compound	symmetry	case	functional	theoretical E_g^dir [eV]	measured
ordered In0.5Al0.5N	R-3m	+0.8% isotropic strain within the (11-20) plane	DSH	3.412	In0.5Al0.5N (alloy, wurtzite, P63mc): optical gap = 2.56 eV (film, sputtered on sapphire, degenerate n-type 10^20-10^21 cm-3, Burstein-Moss shifted)
RbICl2	P63/mmc	-	SCAN+rVV10	2.535	-